Simulation summary

crystal, space group, system, method, remark, E_form [eV]
FePt6Cu, Fm-3m, "neutral vacancy on the Fe sublattice, 32-atom supercell, elemental reference states", TM, not the ground state; doubtful: it includes the strain energy of another functional's geometry, 1.96
Hf5NbN6, P-6m2, "neutral H interstitial, 48-atom cell, from the pure elements", r²SCAN, -, 0.28
PuPb2, I41/amd, "neutral interstitial C atom, lead-rich, 24 atoms/cell", GGA-PBEsol, -, 1.36
VW3CN3, P3m1, "neutral vacancy on the C sublattice, 32-atom supercell, elemental reference states", GGA-PBEsol, -, 2.04
Zr3PtNi2Zn3, P31m, "neutral Zn-on-Zr antisite, 27-atom supercell, elemental reference states", HSE06, doubtful: it includes the strain energy of another functional's geometry, 1.43
ThCr2Si2-type LaCo2Si2, -, "neutral Si-on-Co antisite, 25-atom supercell, elemental reference states", rMS-RPBEl, doubtful: it includes the strain energy of another functional's geometry, 0.97
AgCuAl6, Fm-3m, "neutral vacancy on the Ag sublattice, 32-atom supercell, elemental reference states", GGA-PBEsol, -, 0.45
Ba2AuP, R-3m, "neutral interstitial H atom, 28-atom supercell, elemental reference states", r2SCAN+D3(BJ)-ATM, doubtful, -0.14